Relaxed structures from a DFT study of Sb on Ge's site at the 90° Shockley partial in Ge (Fd-3m)

They can include metastable forms and reference structures, such as a clean host or a free molecule. Learned potentials proposed many of the starting structures, and made any amorphous part.

The defect in the dipole's cell (Ge575Sb, charge -1), relaxed in r2SCAN:
576
Lattice="19.6666 -19.7399 -0.006 21.9507 19.7399 -0.0039 0 0 16.0607" pbc="T T T"
Ge 17.193 -13.561 0.037
Ge 24.109 -13.557 0.036
Ge 19.503 -12.736 0.029
Ge 26.375 -12.686 0.029
Ge 12.457 -10.281 0.029
Ge 10.132 -6.038 0.046
Ge 32.082 6.043 0.042
Ge 34.412 6.954 0.043
Ge 27.41 9.462 0.001
Ge 22.745 10.285 -0.005
Ge 29.749 10.3 0.033
Ge 15.834 12.708 0.027
Ge 22.712 12.747 0.032
Ge 18.106 13.567 0.035
Ge 25.024 13.569 0.043
Ge 21.943 -16.856 0.087
Ge 17.306 -16.022 0.077
Ge 7.799 -6.938 0.05
Ge 10.122 -3.516 0.068
Ge 33.174 -3.009 0.098
Ge 5.281 -2.867 0.105
Ge 36.955 2.871 0.096
Ge 9.041 3.031 0.114
Ge 32.072 3.52 0.082
Ge 4.544 3.73 0.093
Ge 18.012 16.017 0.085
Ge 24.926 16.03 0.083
Ge 20.281 16.863 0.086
Ge 39.644 -0.414 0.153
Ge 2.597 0.423 0.178
Ge 37.289 0.408 0.199
Ge 4.949 -0.406 0.253
Ge 32.687 -0.629 0.462
Ge 9.491 0.653 0.541
Ge 11.861 0.671 1.495
Ge 30.349 -0.635 1.579
Ge 16.44 -0.413 1.773
Ge 18.797 0.415 1.846
Ge 25.731 0.42 1.821
Ge 29.778 -10.219 1.944
Ge 32.086 -7.081 1.943
Ge 20.663 -6.163 1.95
Ge 27.527 -6.18 1.931
Ge 20.772 -3.701 1.914
Ge 27.59 -3.742 1.899
Ge 13.729 -3.627 1.899
Ge 29.899 -3.023 1.883
Ge 16.13 -2.863 1.898
Ge 23.103 -2.859 1.91
Ge 23.377 -0.406 1.864
Ge 19.091 2.867 1.9
Ge 26.064 2.869 1.911
Ge 12.306 3.052 1.865
Ge 28.467 3.641 1.922
Ge 21.422 3.709 1.917
Ge 14.618 3.758 1.882
Ge 14.677 6.198 1.925
Ge 16.978 7.002 1.947
Ge 10.123 7.107 1.941
Ge 12.434 10.245 1.949
Ge 20.669 -13.562 2.043
Ge 16.001 -12.745 2.038
Ge 22.96 -12.73 2.037
Ge 15.974 -10.272 2.005
Ge 22.92 -10.275 1.996
Ge 18.303 -9.454 1.994
Ge 11.289 -9.42 2.038
Ge 25.21 -9.432 1.986
Ge 18.334 -6.989 1.955
Ge 25.229 -6.987 1.95
Ge 11.304 -6.91 2.041
Ge 34.359 -6.238 2.036
Ge 13.663 -6.113 1.957
Ge 28.54 6.124 1.969
Ge 21.539 6.171 1.952
Ge 7.853 6.26 2.048
Ge 30.901 6.92 2.035
Ge 23.869 7 1.963
Ge 16.999 9.447 1.984
Ge 30.92 9.431 2.034
Ge 23.906 9.464 1.999
Ge 19.292 10.286 1.997
Ge 26.235 10.284 2.012
Ge 19.254 12.74 2.037
Ge 26.213 12.757 2.045
Ge 21.547 13.572 2.045
Ge 18.493 -16.851 2.091
Ge 20.781 -16.018 2.088
Ge 13.677 -13.589 2.056
Ge 6.587 -6.141 2.063
Ge 34.302 -3.808 2.092
Ge 6.512 -3.666 2.1
Ge 36.53 -2.887 2.092
Ge 8.83 -2.766 2.114
Ge 33.387 2.763 2.101
Ge 5.693 2.898 2.111
Ge 35.702 3.676 2.08
Ge 7.913 3.828 2.109
Ge 21.446 16.028 2.087
Ge 23.737 16.857 2.097
Ge 1.486 -0.417 2.177
Ge 36.175 -0.433 2.224
Ge 40.759 0.426 2.157
Ge 6.058 0.446 2.285
Ge 33.79 0.317 2.405
Ge 8.436 -0.322 2.477
Ge 12.925 -0.309 3.578
Ge 29.262 0.306 3.657
Ge 26.865 -0.413 3.802
Ge 15.321 0.427 3.754
Ge 28.633 -7.017 3.942
Ge 30.947 -6.308 3.941
Ge 30.953 -3.905 3.912
Ge 17.279 -3.698 3.912
Ge 24.219 -3.687 3.92
Ge 19.638 -2.874 3.916
Ge 26.536 -2.86 3.9
Ge 12.559 -2.759 3.897
Ge 19.914 -0.419 3.861
Ge 22.263 0.426 3.874
Ge 29.635 2.761 3.916
Ge 15.665 2.873 3.882
Ge 22.558 2.881 3.919
Ge 17.981 3.7 3.909
Ge 24.918 3.707 3.923
Ge 11.258 3.936 3.898
Ge 11.263 6.338 3.937
Ge 13.577 7.042 3.937
Ge 17.192 -13.56 4.05
Ge 19.502 -12.736 4.044
Ge 26.376 -12.685 4.044
Ge 12.456 -10.284 4.042
Ge 19.466 -10.275 4.006
Ge 26.343 -10.251 3.998
Ge 14.795 -9.449 4.007
Ge 21.776 -9.445 3.998
Ge 28.632 -9.436 3.954
Ge 14.825 -6.964 3.969
Ge 21.806 -6.985 3.962
Ge 17.178 -6.165 3.957
Ge 24.115 -6.146 3.953
Ge 32.078 6.042 4.048
Ge 18.088 6.159 3.95
Ge 25.025 6.173 3.965
Ge 20.399 6.996 3.962
Ge 27.379 6.976 3.979
Ge 13.579 9.461 3.958
Ge 20.433 9.456 3.999
Ge 27.412 9.459 4.015
Ge 15.871 10.27 3.998
Ge 22.744 10.286 4.01
Ge 29.752 10.293 4.04
Ge 15.836 12.703 4.043
Ge 22.712 12.747 4.047
Ge 18.105 13.569 4.049
Ge 21.948 -16.855 4.102
Ge 17.294 -16.021 4.086
Ge 24.111 -13.556 4.051
Ge 7.8 -6.943 4.063
Ge 10.131 -6.039 4.06
Ge 10.122 -3.517 4.082
Ge 33.179 -3.002 4.111
Ge 5.281 -2.866 4.12
Ge 36.938 2.874 4.096
Ge 9.041 3.031 4.129
Ge 32.082 3.52 4.062
Ge 4.547 3.731 4.108
Ge 34.409 6.952 4.052
Ge 25.024 13.57 4.057
Ge 18.011 16.02 4.096
Ge 24.927 16.03 4.098
Ge 20.282 16.864 4.1
Ge 39.646 -0.413 4.165
Ge 2.6 0.425 4.191
Ge 37.294 0.413 4.21
Ge 4.95 -0.406 4.267
Ge 32.717 -0.616 4.491
Ge 9.491 0.653 4.556
Ge 11.86 0.671 5.51
Ge 30.373 -0.632 5.6
Ge 16.44 -0.413 5.788
Ge 25.748 0.418 5.83
Ge 27.53 -6.176 5.947
Ge 20.773 -3.7 5.928
Ge 27.596 -3.737 5.914
Ge 13.729 -3.627 5.914
Ge 29.908 -3.019 5.901
Ge 16.13 -2.863 5.912
Ge 23.105 -2.858 5.924
Ge 23.388 -0.405 5.875
Ge 18.796 0.415 5.859
Ge 19.091 2.867 5.912
Ge 26.067 2.868 5.923
Ge 12.306 3.052 5.881
Ge 28.471 3.637 5.928
Ge 21.422 3.71 5.926
Ge 14.618 3.759 5.898
Ge 14.677 6.199 5.941
Ge 15.975 -10.271 6.018
Ge 22.921 -10.274 6.01
Ge 29.778 -10.219 5.959
Ge 18.303 -9.453 6.009
Ge 11.289 -9.42 6.049
Ge 25.211 -9.429 6.001
Ge 32.086 -7.079 5.959
Ge 18.335 -6.988 5.969
Ge 25.231 -6.985 5.965
Ge 20.664 -6.162 5.964
Ge 34.36 -6.238 6.049
Ge 13.663 -6.112 5.971
Ge 28.542 6.121 5.981
Ge 21.539 6.171 5.966
Ge 30.902 6.922 6.042
Ge 16.978 7.002 5.963
Ge 23.868 7 5.975
Ge 10.123 7.107 5.956
Ge 16.999 9.447 6.001
Ge 30.92 9.433 6.047
Ge 23.906 9.465 6.012
Ge 12.434 10.246 5.964
Ge 19.292 10.286 6.011
Ge 26.235 10.284 6.024
Ge 18.493 -16.85 6.097
Ge 20.781 -16.017 6.099
Ge 13.679 -13.587 6.064
Ge 20.67 -13.561 6.057
Ge 16.003 -12.743 6.051
Ge 22.961 -12.729 6.052
Ge 11.304 -6.91 6.055
Ge 6.587 -6.14 6.074
Ge 34.305 -3.81 6.104
Ge 6.512 -3.666 6.114
Ge 36.533 -2.888 6.107
Ge 8.829 -2.766 6.128
Ge 33.39 2.767 6.086
Ge 5.693 2.898 6.127
Ge 35.705 3.68 6.09
Ge 7.913 3.828 6.125
Ge 7.853 6.26 6.064
Ge 19.254 12.741 6.05
Ge 26.213 12.757 6.059
Ge 21.548 13.572 6.059
Ge 21.447 16.027 6.1
Ge 23.738 16.857 6.111
Ge 1.49 -0.417 6.189
Ge 36.192 -0.432 6.235
Ge 40.765 0.428 6.166
Ge 6.057 0.446 6.301
Ge 33.82 0.33 6.43
Ge 8.435 -0.322 6.492
Ge 12.926 -0.308 7.593
Ge 29.274 0.294 7.685
Ge 26.872 -0.414 7.818
Ge 15.322 0.427 7.769
Ge 30.956 -3.905 7.931
Ge 17.28 -3.698 7.926
Ge 24.221 -3.687 7.934
Ge 19.638 -2.874 7.93
Ge 26.538 -2.861 7.916
Ge 12.559 -2.759 7.912
Ge 19.915 -0.419 7.873
Ge 22.265 0.425 7.883
Ge 29.631 2.752 7.924
Ge 15.667 2.873 7.897
Ge 22.55 2.88 7.929
Ge 17.984 3.699 7.924
Ge 24.906 3.708 7.926
Ge 11.258 3.937 7.914
Ge 19.468 -10.273 8.021
Ge 26.343 -10.251 8.013
Ge 14.797 -9.447 8.021
Ge 21.778 -9.444 8.013
Ge 28.632 -9.436 7.969
Ge 14.825 -6.962 7.983
Ge 21.807 -6.984 7.976
Ge 28.632 -7.017 7.958
Ge 30.946 -6.307 7.957
Ge 17.178 -6.164 7.971
Ge 24.116 -6.145 7.968
Ge 32.075 3.528 8.039
Ge 18.089 6.158 7.966
Ge 25.022 6.174 7.977
Ge 11.263 6.339 7.952
Ge 13.577 7.043 7.953
Ge 20.4 6.996 7.977
Ge 27.376 6.978 7.987
Ge 13.579 9.462 7.973
Ge 20.434 9.456 8.014
Ge 27.41 9.461 8.028
Ge 15.87 10.272 8.014
Ge 22.745 10.286 8.024
Ge 29.748 10.301 8.048
Ge 21.943 -16.856 8.116
Ge 17.306 -16.019 8.096
Ge 17.196 -13.559 8.062
Ge 24.11 -13.556 8.066
Ge 19.505 -12.734 8.058
Ge 26.376 -12.685 8.06
Ge 12.458 -10.279 8.055
Ge 7.799 -6.937 8.076
Ge 10.132 -6.037 8.074
Ge 10.122 -3.516 8.097
Ge 33.184 -3.007 8.123
Ge 5.281 -2.867 8.135
Ge 36.955 2.874 8.096
Ge 9.041 3.031 8.145
Ge 4.544 3.731 8.123
Ge 32.083 6.049 8.054
Ge 34.414 6.957 8.06
Ge 15.835 12.707 8.059
Ge 22.712 12.747 8.062
Ge 18.107 13.566 8.063
Ge 25.024 13.57 8.072
Ge 18.016 16.016 8.109
Ge 24.926 16.03 8.112
Ge 20.285 16.863 8.114
Ge 39.66 -0.413 8.175
Ge 2.598 0.424 8.207
Ge 37.315 0.415 8.217
Ge 4.949 -0.406 8.283
Ge 32.719 -0.622 8.481
Ge 9.49 0.653 8.572
Ge 11.86 0.671 9.526
Ge 30.388 -0.626 9.639
Ge 16.442 -0.413 9.802
Ge 25.738 0.414 9.839
Ge 20.772 -3.701 9.942
Ge 27.596 -3.737 9.93
Ge 13.729 -3.626 9.929
Ge 29.908 -3.014 9.918
Ge 16.131 -2.862 9.927
Ge 23.103 -2.86 9.938
Ge 23.38 -0.407 9.888
Ge 18.799 0.415 9.873
Ge 19.093 2.867 9.929
Ge 26.04 2.866 9.929
Ge 12.307 3.052 9.896
Ge 28.432 3.647 9.906
Ge 21.425 3.709 9.942
Ge 14.619 3.758 9.913
Ge 15.977 -10.268 10.033
Ge 22.921 -10.274 10.026
Ge 29.778 -10.218 9.974
Ge 18.305 -9.452 10.024
Ge 25.211 -9.43 10.016
Ge 32.085 -7.077 9.975
Ge 18.336 -6.987 9.984
Ge 25.231 -6.986 9.98
Ge 20.664 -6.162 9.979
Ge 27.53 -6.176 9.962
Ge 13.664 -6.111 9.986
Ge 33.475 2.713 9.978
Ge 28.529 6.13 9.997
Ge 14.678 6.198 9.955
Ge 21.539 6.171 9.981
Ge 30.887 6.944 10.028
Ge 16.978 7.002 9.978
Ge 23.868 7 9.989
Ge 10.123 7.108 9.972
Ge 16.999 9.448 10.016
Ge 23.905 9.465 10.028
Ge 12.434 10.248 9.98
Ge 19.292 10.286 10.026
Ge 26.235 10.284 10.039
Ge 18.49 -16.852 10.115
Ge 20.778 -16.019 10.116
Ge 13.684 -13.578 10.073
Ge 20.669 -13.562 10.072
Ge 16.01 -12.74 10.066
Ge 22.961 -12.729 10.067
Ge 11.291 -9.416 10.063
Ge 11.305 -6.906 10.07
Ge 34.358 -6.233 10.067
Ge 6.587 -6.142 10.091
Ge 34.305 -3.804 10.122
Ge 6.511 -3.667 10.13
Ge 36.54 -2.897 10.119
Ge 8.829 -2.766 10.144
Ge 5.692 2.898 10.142
Ge 35.748 3.692 10.099
Ge 7.912 3.828 10.14
Ge 7.853 6.26 10.079
Ge 30.916 9.451 10.056
Ge 19.254 12.74 10.066
Ge 26.213 12.757 10.075
Ge 21.548 13.571 10.075
Ge 21.447 16.027 10.116
Ge 23.737 16.857 10.127
Ge 1.488 -0.417 10.207
Ge 36.219 -0.443 10.234
Ge 40.762 0.426 10.185
Ge 6.056 0.446 10.317
Ge 33.85 0.29 10.421
Ge 8.434 -0.323 10.508
Ge 12.926 -0.308 11.608
Ge 29.222 0.248 11.703
Ge 26.829 -0.429 11.841
Ge 15.323 0.427 11.784
Ge 30.957 -3.899 11.947
Ge 17.281 -3.696 11.942
Ge 19.639 -2.874 11.946
Ge 26.526 -2.874 11.932
Ge 12.559 -2.759 11.928
Ge 19.915 -0.419 11.889
Ge 22.264 0.425 11.899
Ge 29.433 2.707 11.945
Ge 15.667 2.873 11.912
Ge 22.554 2.88 11.948
Ge 17.984 3.699 11.939
Ge 11.258 3.937 11.929
Ge 19.466 -10.276 12.037
Ge 26.343 -10.251 12.028
Ge 14.804 -9.441 12.038
Ge 21.775 -9.447 12.028
Ge 28.632 -9.434 11.984
Ge 14.828 -6.958 11.999
Ge 21.803 -6.988 11.992
Ge 28.633 -7.015 11.973
Ge 30.947 -6.302 11.973
Ge 17.181 -6.162 11.987
Ge 24.112 -6.151 11.984
Ge 24.211 -3.694 11.95
Ge 24.912 3.708 11.951
Ge 18.089 6.158 11.981
Ge 25.02 6.174 11.994
Ge 11.263 6.338 11.967
Ge 13.578 7.042 11.968
Ge 20.4 6.996 11.992
Ge 27.372 6.981 12.009
Ge 13.58 9.461 11.988
Ge 20.434 9.456 12.03
Ge 27.41 9.463 12.044
Ge 15.87 10.272 12.029
Ge 22.745 10.285 12.04
Ge 21.944 -16.856 12.132
Ge 17.3 -16.023 12.116
Ge 17.193 -13.562 12.08
Ge 24.11 -13.556 12.081
Ge 19.503 -12.737 12.074
Ge 26.376 -12.684 12.075
Ge 12.463 -10.264 12.072
Ge 7.799 -6.94 12.094
Ge 10.132 -6.038 12.091
Ge 10.122 -3.516 12.113
Ge 33.181 -2.984 12.138
Ge 36.948 2.864 12.125
Sb 32.065 3.491 12.096
Ge 4.544 3.731 12.139
Ge 32.076 6.191 12.075
Ge 34.445 6.975 12.082
Ge 29.75 10.296 12.071
Ge 15.834 12.707 12.075
Ge 22.712 12.747 12.077
Ge 18.107 13.565 12.08
Ge 25.024 13.569 12.088
Ge 18.015 16.015 12.127
Ge 24.926 16.03 12.128
Ge 20.284 16.862 12.131
Ge 5.28 -2.867 12.151
Ge 39.652 -0.414 12.196
Ge 2.596 0.423 12.224
Ge 37.3 0.404 12.24
Ge 9.041 3.031 12.159
Ge 4.948 -0.406 12.299
Ge 32.683 -0.592 12.475
Ge 9.491 0.653 12.587
Ge 11.86 0.671 13.541
Ge 30.363 -0.621 13.666
Ge 16.442 -0.413 13.818
Ge 27.592 -3.74 13.946
Ge 13.729 -3.626 13.945
Ge 29.901 -3.012 13.933
Ge 16.131 -2.862 13.943
Ge 23.372 -0.407 13.908
Ge 18.799 0.414 13.889
Ge 25.725 0.416 13.866
Ge 19.093 2.867 13.944
Ge 12.307 3.052 13.911
Ge 14.619 3.758 13.928
Ge 22.919 -10.276 14.041
Ge 29.778 -10.218 13.989
Ge 18.304 -9.453 14.04
Ge 25.209 -9.432 14.032
Ge 32.086 -7.079 13.988
Ge 18.335 -6.988 14
Ge 25.228 -6.988 13.996
Ge 20.663 -6.163 13.995
Ge 27.527 -6.179 13.978
Ge 13.664 -6.111 14.003
Ge 20.77 -3.702 13.959
Ge 23.101 -2.861 13.955
Ge 26.038 2.867 13.964
Ge 28.431 3.649 14.001
Ge 21.425 3.709 13.96
Ge 28.529 6.132 14.014
Ge 14.678 6.198 13.97
Ge 21.538 6.171 13.997
Ge 16.978 7.002 13.993
Ge 23.868 6.999 14.008
Ge 10.123 7.107 13.986
Ge 16.999 9.447 14.031
Ge 23.906 9.464 14.043
Ge 12.434 10.246 13.994
Ge 19.292 10.286 14.042
Ge 18.489 -16.853 14.133
Ge 20.778 -16.019 14.132
Ge 13.681 -13.581 14.108
Ge 20.669 -13.563 14.089
Ge 16.007 -12.742 14.083
Ge 22.96 -12.73 14.082
Ge 15.976 -10.269 14.051
Ge 11.291 -9.417 14.085
Ge 11.305 -6.907 14.087
Ge 34.356 -6.23 14.08
Ge 6.587 -6.142 14.108
Ge 34.3 -3.799 14.133
Ge 6.512 -3.667 14.145
Ge 36.537 -2.897 14.137
Ge 35.752 3.688 14.134
Ge 7.853 6.26 14.094
Ge 30.887 6.94 14.107
Ge 30.916 9.448 14.085
Ge 26.235 10.284 14.057
Ge 19.254 12.74 14.083
Ge 26.213 12.757 14.091
Ge 21.548 13.571 14.091
Ge 21.446 16.027 14.133
Ge 23.737 16.857 14.143
Ge 8.83 -2.766 14.159
Ge 1.485 -0.418 14.224
Ge 40.757 0.425 14.204
Ge 5.692 2.898 14.157
Ge 7.912 3.828 14.155
Ge 36.194 -0.447 14.262
Ge 6.056 0.446 14.332
Ge 33.481 2.713 14.274
Ge 8.435 -0.323 14.523
Ge 33.809 0.265 14.454
Ge 12.927 -0.308 15.624
Ge 29.226 0.306 15.709
Ge 15.323 0.427 15.8
Ge 26.531 -2.864 15.947
Ge 12.56 -2.759 15.943
Ge 19.912 -0.419 15.907
Ge 26.841 -0.415 15.858
Ge 22.259 0.425 15.92
Ge 15.667 2.873 15.927
Ge 11.258 3.937 15.943
Ge 26.342 -10.253 16.043
Ge 21.776 -9.446 16.044
Ge 28.63 -9.439 15.999
Ge 14.825 -6.963 16.015
Ge 21.805 -6.986 16.008
Ge 28.63 -7.021 15.987
Ge 30.944 -6.312 15.987
Ge 17.178 -6.165 16.003
Ge 24.113 -6.147 15.999
Ge 30.949 -3.911 15.957
Ge 17.279 -3.698 15.958
Ge 24.215 -3.69 15.966
Ge 19.637 -2.875 15.962
Ge 29.623 2.753 15.973
Ge 22.549 2.88 15.968
Ge 17.984 3.699 15.955
Ge 24.905 3.709 15.978
Ge 18.089 6.158 15.996
Ge 25.021 6.175 16.012
Ge 11.263 6.339 15.982
Ge 13.578 7.042 15.982
Ge 20.4 6.996 16.008
Ge 27.375 6.979 16.03
Ge 13.579 9.461 16.003
Ge 20.434 9.456 16.046
Ge 15.87 10.273 16.043
Ge 19.466 -10.275 16.053
Ge 14.796 -9.448 16.054
